monoclinic ordered In0.5Al0.5As0.25P0.25Sb0.5 (space group Pm) / PBE0 / theoretical VBM–CBM gap: 1.34 eV
tetragonal LuAlO3 (space group I4/mcm) / HSE06@PBE / theoretical VBM–CBM gap: 5.82 eV